{"formula": "an isolated pair of neutral Ta and Pb atoms", "case": "lowest electronic state found", "xc": "scalar-relativistic r2SCAN", "highest occupied orbital energy (1.6 Å apart) [eV]": -4.30, "highest occupied orbital energy (1.8 Å apart) [eV]": -4.71, "highest occupied orbital energy (2 Å apart) [eV]": -4.82, "highest occupied orbital energy (2.2 Å apart) [eV]": -4.75, "highest occupied orbital energy (2.4 Å apart) [eV]": -4.42}